{"formula": "BaSrNbTiO6", "sg": "Pmmm", "xc": "GGA-PBEsol", "density of states N(E) averaged over approximately EF ± 0.2 eV [states/eV per atom]": 0.212}